According to rev-vdW-DF2, adsorbed cyclo-CH2CH2CH2CH2CH2CH on the (0001) surface of ruthenium has a net Bader charge on the adsorbate of -0.23 e, a work function change on adsorption (one adsorbate per 1.02 nm²) of -0.91 eV and a highest harmonic wavenumber of the adsorbate of 2969 cm-1.

At the ωB97M-V//r²SCAN+rVV10 level, the reaction O-H* + HfCp(NMe2)3 → O-Hf(C5H5)(NMe2)2* + HNMe2 (HfCp(NMe2)3 = (cyclopentadienyl)tris(dimethylamido)hafnium) at a full inhibitor layer of methanethiol (bound by MeSH + OH* → CH3S* + H2O; 3.3 per nm²), less one molecule per cell, on a-HfO2 slab with 6.7 surface OH per nm² (slab cell with a surface area of 1.19 nm²) (remark: not checked against measurements; a spectator ligand has slipped on or left its metal; one patch of a glass that a learned potential made) shows a reaction energy (from the separated reactants to the adsorbed products) of -1.55 eV.

At the HSE06 + Boltzmann transport with a constant mean free path level, CaAg (space group #63) (crystal structure from r2SCAN, cell edges a, c, b in order of increasing length) (remark: the same calculation in r2SCAN missed its lab check; a component's sign depends on the scattering that is assumed) shows an ordinary weak-field Hall coefficient at 295 K (negative if electron-like) (field along a) of 1.04 ×10⁻¹⁰ m³/C, an ordinary weak-field Hall coefficient at 295 K (negative if electron-like) (field along b) of -1.46 ×10⁻¹⁰ m³/C, an ordinary weak-field Hall coefficient at 295 K (negative if electron-like) (field along c) of -1.93 ×10⁻¹⁰ m³/C and an ordinary weak-field Hall coefficient at 295 K (negative if electron-like) (averaged over directions) of -0.785 ×10⁻¹⁰ m³/C.

According to r²SCAN, Co at the Cu(111)/C-terminated 3C-SiC(-1-1-1) coincidence interface (one impurity atom per 0.72 nm², near-coincidence match of 13:9 surface cells, in-plane rotation 13.9°, misfit accommodated by straining SiC -1.4% and -1.4%) (remark: this method missed its lab check; an idealized interface, with no sites tried inside the SiC; may not be fully relaxed) has a Rice-Wang change in the work of separation per solute atom (negative if embrittling) (solute on the Cu fracture surface) of 0.23 eV and a change in the work of separation per area (solute on the Cu fracture surface) of 0.05 J/m².

At the HSE06 level, an O atom (bonded to 4 Hf at 2.01 to 2.80 Å; 2.6 Å into the amorphous HfO2 from the interface) in a stack of amorphous HfO2/amorphous InGaZn4O7 heterostructure (remark: one small model of the interface) shows an intrinsic-atomic-orbital (IAO) charge of O (ground state) of -0.80 e.

According to PBEsol on r²SCAN geometries, solute Li atoms in zirconium nitride (space group #225) (rich limits from the elemental reference phases or the onset of spontaneous vacancy formation, neglecting secondary compound phases) (remark: not checked against measurements) has an equilibrium activation energy of diffusion as an interstitial, from its most stable site (Zr-rich) of 4.39 eV and an equilibrium activation energy of diffusion as an interstitial, from its most stable site (N-rich) of 7.37 eV.

According to binary-encounter-Bethe (BEB) theory on Hartree-Fock orbitals with an ωB97M-V threshold, gaseous AlCl3(NCMe) (name: (acetonitrile)trichloroaluminium) (remark: not checked against measurements) has a total electron-impact ionization cross section at 100 eV of 17.0 Å², a total electron-impact ionization cross section at 200 eV of 13.2 Å², a total electron-impact ionization cross section at 500 eV of 7.64 Å² and a total electron-impact ionization cross section at 1000 eV of 4.60 Å².

According to r²SCAN, the substitutional Al-S pair (both on Cu sites) in copper (space group #225) (108-site cell, d_pair = 2.83 Å, site-to-site distance 2.53 Å, 4 host neighbors in common) (remark: this method missed its lab check on indium's pairs in Cu and Ag) has a binding energy (positive if they attract) of -0.112 eV.